Computed values

Compound & Space group & Case & Theory & Remark & Result \\
\hline
interstitial O near the interface of SiO2 on Si(001) under 1.5% biaxial compression & - & 0.1 Å into the Si from interface 1, bonded to 2 Si at charge 0, bonded to 2 Si at charge -2 & HSE06 & one site in one model; a metastable level; its rebonding leaves an atom further out short of a bond; this method missed its lab check & (-1/-2) charge transition level above the Si VBM 0.93 eV; E$_C$ − E$_t$ (-1/-2, Si) 0.02 eV; (-1/-2) charge transition level above the VBM of amorphous SiO$_2$ 4.48 eV; thermodynamic transition level (-1/-2), energy below the conduction band minimum of amorphous SiO$_2$ 3.00 eV \\
hydroxylated α-Al$_2$O$_3$(0001) termination with 15.3 μ-OH/nm² & - & C atom (in C2H6Al; bonded to 3 H and Al; one of 2 alike) of the adsorbed product of the step O-H* + AlMe3 → O-AlMe2* + CH4, at a coverage of 0.73/nm² & HSE06 ΔSCF on r2SCAN+rVV10 geometries & not checked against measurements; the product may have lower forms & C 1s core-level shift (CLS) referenced to C coordinated by 3 H and Al in the free AlMe3 molecule -1.99 eV \\
amorphous Ga-Zn oxide (Ga:Zn = 1:5) & - & Ga atom (with a share of the trapped electrons; neighbours O at 1.87, 1.87 and 1.89 Å; nearest metal Ga at 2.50 Å; 1.58 Å from the defect) at an O vacancy with one H 2.3 Å away (charge -1; as H on metal; the missing O was bonded to 2 Ga and 1 Zn; the metals nearest to the vacant site are Ga at 1.6 Å, Ga at 1.8 Å, Zn at 2.5 Å, Zn at 2.9 Å and Zn at 3.3 Å) & LAK ΔSCF on r2SCAN geometries & not checked against measurements; a learned potential made the glass; metals trap two of the electrons, and in HSE06 such forms are almost never as stable as charge +1; without the cell's charged background, about 0.2 eV higher per unit of positive charge & E$_B$(Ga 2p) − ⟨E$_B$(Ga 2p, defect-free film)⟩ -0.57 eV \\
a-InGaZnO (In:Ga:Zn = 10:1:1) & - & O atom (bonded to 3 In at 2.05 to 2.12 Å), non-defective cell, melt-quench realization 5 & LAK on r2SCAN geometries & such values missed their lab check; a learned potential made the glass & C_Q(¹⁷O) 3.95 MHz \\
Si-Si cleavage by OH⁻(aq) in silicon modeled as the SiH$_3$-SiH$_3$ cluster & - & explicit solvation by 4 further H2O, 1 mol dm⁻³ etchant, by an associative mechanism & ωB97M-V/C-PCM//B3LYP-D4 & this method missed its lab check & reactant-complex free energy at 25 °C, referenced to the free reactants 36.6 kJ/mol; ΔG$_{TS1}$ relative to the sum of the isolated reactants (Si–O bond making, T = 25 °C) 40.6 kJ/mol; G(first intermediate, adduct) − G(separated reactants) at 25 °C 30.5 kJ/mol; ΔG$_{TS2}$ (Si-Si breaking, T = 25 °C, relative to the free reactants) 38.4 kJ/mol; Gibbs energy of the 2nd intermediate with respect to the infinitely separated reactants at 25 °C (bond ruptured, new group attached to the centre) 22.5 kJ/mol; Gibbs free energy change at 25 °C from the isolated reactants to the third transition state (transfer of hydrogen) 22.4 kJ/mol \\
elementary step N$_2$H$_4$* → NH$_2$NH* + H* on F-covered Mo(321) with 10.8 preadsorbed F atoms per nm² & - & 1.11 nm² surface supercell & harmonic transition-state theory on rev-vdW-DF2 & this method missed its lab check on clean surfaces' barriers; any barrier to entering the layer is left out & base-10 logarithm of the reaction probability per incident gas molecule at 300 °C, if not blocked by the layer -0.1 \\
conversion of adsorbed AlCl2 and adsorbed NiCl2 into adsorbed AlCl3 and adsorbed NiCl on Al-terminated Ni2Al3(10-11) & - & - & optB88-vdW//rev-vdW-DF2 & the same calculation in rev-vdW-DF2 missed its lab check; the path may rise further; only an estimate, as no saddle converged & activation barrier with respect to the separately adsorbed reactants 0.50 eV \\
loss of one H atom from adsorbed CH$_3$O to the Al/Ru-terminated RuAl(110) surface, leaving HCHO* and H* & - & - & rev-vdW-DF2 & - & r(C···H) of the scissile bond in the transition structure 1.49 angstrom; ν$_{imag}$ of the transition state (magnitude, slab frozen) 795 cm^-1; Q$_{ads}$^TS (Bader, net) -0.80 e; ZPE(TS) − ZPE(reactant state) -0.15 eV \\
clean GaN(10$\bar{1}$0) surface & - & ordered monolayer of the sulfonic acid C18H38O3S (R-SO3H → RSO3* + H*, R = octadecyl, H* on a surface anion), 2-molecule cell, 2.43 molecules/nm² & BEEF-vdW on rev-vdW-DF2 geometries & this kind of calculation missed its lab check; such changes were mostly too negative & work function shift ΔΦ on coating (vacuum-level step, excluding band bending) -0.35 eV \\
tetragonal (P42/nmc) ZrO2 with Al on 6.25% of the cation sites, Si on 3.12% of the cation sites and compensating vacancies on 1.56% of the O sites & - & stress-free, one quasi-random Zr29Al2SiO63 cell & r2SCAN+rVV10 & - & mean bond length at Si sites 1.662 angstrom \\
β-Si$_3$N$_4$(0001) carrying 6.0 NH$_2$ and 6.0 NH per nm² and 2.7 nm⁻² of added HCl & - & one impact of a neutral 50 eV Ar atom, incident along the normal, on a line that passes 1.67 Å from Cl 1.9 Å above the top and 1.51 Å from H 0.5 Å above the top, slab at 0 K, at the moment of the greatest force on the projectile & r2SCAN & not checked against measurements; one trajectory, not a mean & E$_{pot}$ − E$_{pot}$(slab at rest, projectile at ∞) 12.55 eV \\
oxidative attack of H$_2$SO$_5$ on the Si–Si bond of Si(SiH$_3$)(OH)$_2$–SiH$_3$ (a cluster representing silicon) in water & - & microsolvated by 3 additional waters, 1 M etchant with its components preassociated, oxidation in a single step & r2SCAN-D4/SMD//B3LYP-D4 & this method missed its lab check; the change with temperature is unreliable; another saddle is lower in this method & log10 of the reaction rate per bond in 1/s from the Eyring equation at 80 °C with the preassociated etchant complex at 1 M 1.5; log10 of the reaction rate per bond in 1/s from the Eyring equation at 130 °C with the preassociated etchant complex at 1 M 1.7 \\
reactant complex of the gas-phase oxidative addition Rh(hfac)(CO) + N2H4 → Rh(hfac)(NH2)2(CO) & - & singlet; hfac: hexafluoroacetylacetonate & ωB97M-V//ωB97X-D3(BJ) & not checked against measurements & ΔH(298 K) relative to separated reactants -178.1 kJ/mol \\
a-InGaZnO (In:Ga:Zn = 4:1:1) & - & O atom (bonded to 2 In and 1 Ga at 1.89 to 2.14 Å), non-defective cell, melt-quench realization 5 & r2SCAN with semicore states & such values missed their lab check; a learned potential made the glass & C_Q(¹⁷O) 4.84 MHz \\
reaction Zr(N(CH3)2)4* → Zr(CH3NCH2)(N(CH3)2)3* + H* on Al-terminated D023-ZrAl3(110) & - & - & RPBE//rev-vdW-DF2 & this method puts whole depositions too far uphill & reaction energy with each species adsorbed separately -0.15 eV \\
the gas-phase protolysis RhCl3 + CH3CH(CH3)OH → Rh(CH3CH(CH3)O)Cl2 + HCl & - & - & collision-limit rate theory on ωB97M-V//ωB97X-D3(BJ) & this method missed its lab check on rates; no saddle was found, and the real rate may be far lower; a ground state's spin is unsure & decadic logarithm of an upper limit on the reaction rate constant in cm³ per molecule per second at 100 °C in the high-pressure limit -12.5; decadic logarithm of an upper limit on the reaction rate constant in cm³ per molecule per second at 200 °C in the high-pressure limit -12.2; decadic logarithm of an upper limit on the reaction rate constant in cm³ per molecule per second at 300 °C in the high-pressure limit -12.0; decadic logarithm of an upper limit on the reaction rate constant in cm³ per molecule per second at 400 °C in the high-pressure limit -11.9 \\
the reaction Si2Cl6* → SiCl2SiCl3* + Cl* on Si-terminated tetragonal MoSi2(112) precovered with 6.5 Cl per nm² & - & 1.24 nm² cell & harmonic transition-state theory on rev-vdW-DF2 & this method missed its lab check on clean surfaces' barriers; the surface itself rearranges; the saddle has no imaginary mode on a rigid slab; the layer rearranges into a higher form than its reference, and a lower one may exist; may include a further rebuilding of the surface; the barrier may be too low, as DFT didn't follow the whole path; may be too fast, as any rise to the separated fragments isn't counted & log10 of the forward rate coefficient in s⁻¹ at 200 °C -6.1; log10 of the forward rate coefficient in s⁻¹ at 300 °C -2.8; log10 of the forward rate coefficient in s⁻¹ at 400 °C -0.4 \\
4H-silicon carbide & P6$_3$mc, no. 186 & H–Ge defect pair (H$_{i}$–Ge$_{Si}$), at the k site of the Si sublattice, magnetization 0 μB (charge state +1) and 1 μB (charge state 0), metastable geometry in charge state +1 & HISS + one-dimensional multiphonon theory with HSE06 coupling & one charge is never the lowest (negative U); one vibration describes it poorly; such values missed their lab check badly, and real capture can be far faster & direct MPE hole capture cross section at room temperature (initial charge 0) 2.4e-16 cm² \\
InGaZnO$_4$ glass & - & reaction In-O + H2 → In-H + H-O of one molecule with one In-O bond, one typical reaction site, bond length 2.19 Å, first shell of the attacked In: 6 O, of the leaving O: 4 In at 108°, 112° and 139° to the bond & transition-state theory on r2SCAN+rVV10 & not checked against measurements; a learned potential made the glass; other bonds change too; the search is unsure in glasses with a metal; reducing the cations instead may be far more favourable; no tunnelling or back reaction & decadic logarithm of the rate coefficient in s⁻¹ for a molecule in the site neighbouring the bond at 400 °C 6.6; log10 per-bond rate (s⁻¹, equilibrated with 1 bar of gas, 400 °C) -5.5; decadic logarithm of the rate coefficient in s⁻¹ for a molecule in the site neighbouring the bond at 900 °C 9.3; log10 per-bond rate (s⁻¹, equilibrated with 1 bar of gas, 900 °C) -0.2 \\
H atom adsorbed on Rh(111) precovered with 2.5 methylcyclopentadienyl (MeCp) groups per nm² & - & 1.57 nm² surface supercell & rev-vdW-DF2 & this method missed its lab check on clean surfaces & formation energy w.r.t. H$_2$ gas -0.41 eV \\
vacancy-compensated Sr-doped Pca2₁ Hf$_{0.75}$Zr$_{0.25}$O$_2$, Sr on 3.12% of cation sites and vacancies on 1.56% of O sites & - & σ = 0, Hf$_{23}$Zr$_8$SrO$_{63}$ SQS (one configuration), homogeneous P reversal through Pbcm, O anions traversing the metal planes & PBEsol & not checked against measurements & activation barrier for ferroelectric switching 154.8 meV per formula unit; ΔE(reversed − initial), same dopant site occupancy -1.1 meV per formula unit; spontaneous polarisation along c, taken as half the switched charge 65.3 μC/cm2 \\
SiClF(ads) → SiCl(ads) + F(ads) on clean Si-terminated ZrSi$_2$(021), axes c < a < b & - & - & optB88-vdW//rev-vdW-DF2 & the same calculation in rev-vdW-DF2 missed its lab check & barrier height from the adsorbed reactant to the transition state 0.62 eV \\
titanium monosilicide & Pnma, no. 62 & gallium impurity atoms dissolved, chemical-potential range limited by precipitation of the pure elements or by vacancies forming spontaneously, without other compounds as competing phases & optB86b-vdW on r2SCAN geometries & not checked against measurements & equilibrium interstitial diffusion activation energy Q in the Ti-rich limit, measured from its lowest-energy site 6.89 eV; equilibrium interstitial diffusion activation energy Q in the Si-rich limit, measured from its lowest-energy site 5.35 eV \\
hydroxylated w-ZnO(0001) with a bridging OH coverage of 5.6 nm⁻² & - & Zr atom (in C9H17N2Zr; bonded to 2 N and 5 C, and to 2 O of the surface) of the adsorbed product of the step O-H* + ZrCp(NMe2)3 → O-Zr(C5H5)(NMe2)2* + HNMe2, at a coverage of 0.92/nm² & PBEsol ΔSCF on r2SCAN+rVV10 geometries & not checked against measurements; the slab has an unscreened polarization field; the product may have lower forms; less sure for a transition metal in a compound & zirconium 3d5/2 core-level binding-energy shift relative to gas-phase CpZr(NMe2)3 Zr bonded to 3 N and 5 C -1.57 eV \\
gaseous InH3(OMe2) & - & name: (dimethyl ether)trihydridoindium & binary-encounter-Bethe (BEB) theory on G0W0 levels//ωB97X-D3(BJ) & not checked against measurements & Maxwellian electron-impact ionization rate coefficient at T$_e$ = 2 eV 3.8e-16 m³/s; Maxwellian electron-impact ionization rate coefficient at T$_e$ = 3 eV 2.9e-15 m³/s; Maxwellian electron-impact ionization rate coefficient at T$_e$ = 5 eV 1.8e-14 m³/s; Maxwellian electron-impact ionization rate coefficient at T$_e$ = 10 eV 9.3e-14 m³/s \\
hafnia & Pca2$_1$, no. 29 & Ti–Al defect pair (Ti$_{Hf}$–Al$_{Hf}$), charge 0, spin 1/2, about C1 symmetry, nucleus: Hf with 7 O at 2.05 to 2.29 Å, 3.57 Å from the atom with the most spin & PBEsol on HSE06 geometries & a lower, rearranged state exists; the electron may be partly the host's own; the isotropic part lacks core polarization & A$_{iso}$(¹⁷⁷Hf) -9.30 MHz; ¹⁷⁷Hf dipolar HFC A$_{dip}$ (A∥ = A$_{iso}$ + 2A_dip) 0.37 MHz \\
wet-etch step in which liquid water breaks the Si-C bond of Si(OH)$_3$-CH$_2$Si(OH)$_3$ (cluster model for SiC or SiCO) & - & in neat water with 3 additional explicit waters, associative route & LC-ωPBE-D3(BJ)/SMD//B3LYP-D4 & this method missed its lab check & reactant-complex free energy at 25 °C, referenced to the free reactants 10.2 kJ/mol; free energy ΔG of the reaction intermediate referenced to infinitely separated reactants (adduct, 25 °C) 102.0 kJ/mol; second transition-state free energy at 25 °C for silicon–carbon bond cleavage with 3 hydrogen transfers, referenced to infinitely separated reactants 181.0 kJ/mol; ΔG(separated reactants → product complex) at 25 °C -66.2 kJ/mol \\
gaseous FSO3H & - & name: fluorosulfonic acid & binary-encounter-Bethe (BEB) theory on G0W0 levels//ωB97X-D3(BJ) & not checked against measurements & σ$_{ion}$ (total, electron impact, 15 eV) 0.187 Å²; σ$_{ion}$ (total, electron impact, 20 eV) 1.33 Å²; σ$_{ion}$ (total, electron impact, 30 eV) 3.81 Å²; σ$_{ion}$ (total, electron impact, 50 eV) 6.55 Å²; σ$_{ion}$ (total, electron impact, 70 eV) 7.66 Å²; σ$_{ion}$ (total, electron impact, 100 eV) 8.09 Å² \\
hydroxylated monoclinic ZrO$_2$($\bar{1}$11) surface with a bridging OH density of 4.5 nm⁻² & - & reaction O-Zr(NMe2)3* + OH → O-Zr(NMe2)2(OH)* + NMe2 (ligand's substitution by a radical; following O-H* + Zr(NMe2)4 → O-Zr(NMe2)3* + HNMe2; the grafted Zr is bonded to two O of the surface), surface cell area 1.33 nm² & r2SCAN+rVV10 & not checked against measurements & net reaction energy including product desorption, from separated reactants to separated products -1.92 eV \\
amorphous In-Ga oxide (In:Ga = 1:2) & - & O atom (bonded to 1 In and 2 Ga; 2.71 Å from the defect) at an O vacancy holding one H (charge +1; as H on metal; the missing O was bonded to 2 Ga; nearest metals Ga at 1.8 Å, Ga at 2.0 Å, Ga at 2.7 Å, In at 3.3 Å and In at 3.6 Å) & r2SCAN & such values missed their lab check; a learned potential made the glass & C_Q(¹⁷O) 5.36 MHz; electric field gradient asymmetry parameter 0.58 \\
wurtzite aluminum nitride & P6$_3$mc, no. 186 & S–Li defect pair (S$_{N}$–Li$_{Al}$), charge 0, spin 1/2, about Cs symmetry, nucleus: N with 4 Al at 1.89 to 1.90 Å, 2.88 Å from the atom with the most spin & DD-PBE0 on HSE06 geometries & - & isotropic part of the nitrogen-14 hyperfine tensor 2.48 MHz; ¹⁴N anisotropic hyperfine constant b (A∥ = a + 2b) 2.10 MHz; ¹⁴N quadrupole coupling constant e²qQ/h 0.10 MHz; local spin population from Voronoi analysis 0.035 electrons \\
rhombohedral Sb2Te3 & R-3m & interstitial Mn & HSE06 & this charge state isn't settled & nearest-neighbor Mn-Te distance (charge state +2) 2.88 angstrom \\